First-principles data

Formula	Space group	Method	Remark	Longitudinal acoustic velocity (polycrystalline average) [km/s]	Transverse elastic wave velocity in the polycrystal [km/s]	Debye temperature (elastic) [K]	lab value
ordered Hf0.25Zr0.75P	Pm-3m	PET-OMAD-S (machine-learned potential)	-	5.785	3.021	385.5	-
B6SbP5	P31m	PET-OMat-S+D3(BJ) (machine-learned potential)	-	9.440	6.083	860.8	-
MnIr7	Fm-3m	SevenNet-0 (machine-learned potential)	not the ground state	4.543	1.845	256.3	-
GeC3	Imm2	r2SCAN meta-GGA	-	10.64	6.872	1093	-
K3Cu2AgC6	C2/m	GGA-PBEsol	doubtful: it relaxed to a cell whose proportions differ from the given one's by over 8%	4.694	2.565	302.0	-
NiPt3Al8	Pm-3m	HSE06 hybrid DFT	-	5.212	2.518	330.3	-
ordered CaBr0.5Cl3.5	P1	GGA-PBEsol	-	3.136	1.763	195.8	-
Au3NbSe2STe	Cm	GGA-PBEsol	-	2.859	1.595	176.5	-
Al2CO	R-3m	GGA-PBEsol	-	10.34	6.118	937.7	-
Ni6BSn2	Fm-3m	PET-OMat-S (machine-learned potential)	-	5.045	2.272	331.0	-
Sr2Ca2Mg2AsP3	Cm	GGA-PBEsol	-	5.303	3.165	359.0	-
YLu3Sb2Te2	Cm	GGA-PBEsol	-	3.720	2.091	230.4	-
Cu4SnPbTe6	Cm	HSE06 hybrid DFT	-	3.429	1.827	196.8	-
In2LuAlSe2S4	P1	GGA-PBEsol	-	4.647	2.353	280.2	-
K4Li4Te3Se	Pm	GGA-PBEsol	-	3.575	2.115	233.0	-
AuAgIn	F-43m	PET-OMat-S (machine-learned potential)	-	2.494	0.242	28.99	-
Ca2MgCd3Sb4	Cm	GGA-PBEsol	-	3.687	2.038	223.1	-
KCl	-	PET-OMAD-S (machine-learned potential)	-	3.899	2.194	232.9	longitudinal speed of sound = 3.92 km/s (300 K, isotropic average from single-crystal constants), transverse speed of sound = 2.182 km/s (rock salt, 298 K, Hill average from single-crystal elastic constants, ultrasonic pulse), Debye temperature = 230 K (sylvite)
LiAg2AlF6	Fm-3m	PET-MAD-S 1.6 (machine-learned potential)	-	4.717	2.430	364.2	-
Sr6PbO8	Fm-3m	MACE-MPA-0 (machine-learned potential)	-	5.162	3.007	377.9	-
Cu2GaBSe4	I-4	GGA-PBEsol	-	4.856	2.602	324.3	-
ZnLaScCd	F-43m	PET-OMat-S (machine-learned potential)	-	3.469	1.604	183.8	-
Ga2Al2B2Sb3P3	C2	MACE-MPA-0 (machine-learned potential)	-	5.276	2.718	327.4	-
Zr2V3Al	R-3m	GGA-PBEsol	-	5.678	2.630	347.2	-
ordered Ba0.75Sr0.25Mg	Im-3m	r2SCAN meta-GGA	-	3.230	1.877	180.3	-
SnSi2Ge4C	Pm	PET-MAD-S 1.6 (machine-learned potential)	-	5.410	3.150	381.7	-
SrPbFeTaO6	F-43m	PET-OMat-S (machine-learned potential)	not the ground state	5.890	3.178	453.9	-
B5N3P2	Imm2	r2SCAN meta-GGA	-	13.21	8.575	1399	-
Hf2InN	R-3m	GGA-PBEsol	-	4.692	2.670	347.5	-
HfZr5AuSn	Pmm2	GGA-PBEsol	-	4.689	2.627	317.1	-
MgLaYAl	F-43m	PET-OMAD-S (machine-learned potential)	-	4.205	2.313	259.6	-
Pb	Fm-3m	PET-OMAD-S (machine-learned potential)	-	2.083	0.840	91.08	longitudinal speed of sound = 2.2 km/s, transverse speed of sound = 0.7 km/s (isotropic), Debye temperature = 105 K (0 K, from elastic constants)